With HISS, we obtain for interstitially incorporated H close to where an amorphous HfO2 film meets a single layer of WS2 (0.4 Å into the monolayer WS2 from interface 2, bonded to 1 O at charge +1, bonded to 1 Hf at charge -1) (remark: one site in one model; one charge is only metastable; the same calculation in HSE06 missed its lab check) a thermodynamic charge transition level ε(+1/0) relative to the valence band maximum of monolayer WS2 of 4.42 eV and a thermodynamic charge transition level ε(+1/-1) relative to the valence band maximum of monolayer WS2 of 2.90 eV.